Within r2SCAN meta-GGA, MgMnB2O5 (space group P-1, #2) is found to have a bulk modulus of 124 GPa.
Within r2SCAN meta-GGA, Ag16In8B8SeS31 (space group P1, #1) is found to have a net moment of 0.00 μB/atom.
Within r2SCAN+rVV10, CsCl-type OsAl (211) is found to have a surface energy of 3.03 J/m2.
Within r2SCAN+rVV10, CuNiCoS4 (space group Imma, #74) is found to have a net moment of 0.00 μB/atom.
NiZr24W7N48 (space group Cm, #8) was studied in r2SCAN meta-GGA, where its volume equals 12.4 Å³/atom.
Cs2NaSbCl6 double perovskite (space group Fm-3m, #225) was studied in r2SCAN+rVV10, where its energy of formation equals -1.86 eV/atom.
Within r2SCAN+rVV10, InGaBi2 (100) (space group I-42d, #122) is found to have a surface energy of 0.55 J/m2.
Within r2SCAN meta-GGA, the (11-22) surface of BaGeTeO6 (space group P312) is found to have an adsorption energy of H2O of -0.72 eV.
Experimentally, Zn2SiO4 (willemite, R-3) has a band gap of 5.4 eV. zinc orthosilicate-III (space group Pnma, #62) was studied in G0W0 with the Bethe-Salpeter equation (from r2SCAN), where its computed optical gap by G0W0 and the Bethe-Salpeter equation equals 5.29 eV, its energy of the lowest direct exciton by G0W0 and the Bethe-Salpeter equation equals 5.29 eV and its computed binding energy of the exciton that the optical gap counts equals 0.52 eV.
Within r2SCAN+rVV10, RaTaO2N (210) (space group P4/mmm, #123) is found to have a surface energy of 1.33 J/m2.
Within HSE06 hybrid DFT, Ca3Al2O6 (space group P1) is found to have a computed band gap of 5.13 eV.
Ag2HgGeTe4 (space group I-4, #82) was studied in TASK, where its computed excess of the least direct gap over the band gap in TASK equals 0.00 eV.
MgZrBi (001) (space group P4/nmm, #129) was studied in r2SCAN meta-GGA, where its work function equals 3.81 eV.
Within r2SCAN meta-GGA, Sc4RhCu3 (space group Im-3m, #229) is found to have a density of 5.83 g/cm³, an energy above competing phases of 12 meV/atom, a cohesive energy of 4.61 eV/atom and a states at Fermi level of 0.65 per eV per atom.
Within HSE06 with spin-orbit coupling where it matters, at 300 K, Cd4Te3S (space group Pmm2, #25) is found to have a density-of-states mass of the holes in HSE06 of 0.44 mₑ.
Mg2CdTeSe2 (space group Cmc2_1, #36) was studied in HSEsol, where its computed least direct gap equals 2.74 eV, its computed band gap with spin-orbit coupling equals 2.55 eV, its density equals 4.33 g/cm³ and its energy above competing phases equals 60 meV/atom.
Within revTPSS, FeCo5 (space group Cmmm) is found to have an energy of formation of 0.01 eV/atom.
Within DD-r2SCANH with spin-orbit coupling, InSiS3 (space group R-3, #148) is found to have a computed band gap of 2.62 eV.
Hf3B3C (space group Cmcm) was studied in r2SCAN+rVV10, where its energy of formation equals -1.01 eV/atom.
Zr6Ru7Ga17 (space group Fm-3m, #225) was studied in r2SCAN meta-GGA, where its shear modulus equals 66 GPa and its Young's modulus equals 175 GPa.
Within r2SCAN+rVV10, a neutral Cd vacancy in MgCdZn2S4 (space group I-4) is found to have a change of the net moment by a vacancy of 0.00 μB.
Fe14CoGe (010) (space group Cmmm, #65) was studied in r2SCAN meta-GGA, where its surface energy equals 2.41 J/m2.
In the lab, TiGe2 (Fddd) shows a density of 6.69 g/cm³ (TiSi2 type, X-ray). TiSi2-type titanium digermanide was studied in r2SCAN+rVV10, where its density equals 6.82 g/cm³, its energy above competing phases equals 23 meV/atom, its cohesive energy equals 4.78 eV/atom and its states at Fermi level equals 0.33 per eV per atom.
Within r2SCAN meta-GGA, SrPd3Zn2 (11-20) (space group P6/mmm, #191) is found to have a work function of 3.66 eV.
Within r2SCAN+rVV10, ScIn3S6 (space group R3) is found to have an energy of the cheapest swap of two unlike atoms of -0.10 eV.
Within r2SCAN+U, double perovskite tricalcium tungstate is found to have a net moment of 0.00 μB/atom.
Sr2CrO5 (space group C2/m, #12) was studied in r2SCAN+U, where its volume equals 16.1 Å³/atom.
Within r2SCAN+rVV10, LaRhGe (space group P4/nmm, #129) (NSP calculation) is found to have a volume of 21.6 Å³/atom.
cubic indium digermanate was studied in r2SCAN+rVV10, where its energy of formation equals -1.92 eV/atom.
K2ZnAlF7 (space group Imma) was studied in HSE06 hybrid DFT, where its computed band gap equals 7.72 eV.
Within the study of a defect (r2SCAN+rVV10, against HSE06's band edges), the H_i defect in SrBiS2F (space group P4/nmm, #129) is found to have a defect's formation energy in mid-gap, under the growth that favours it of 0.34 eV.
WBe8Ge7As16 (103) (space group I-4, #82) was studied in r2SCAN meta-GGA, where its surface energy equals 0.91 J/m2.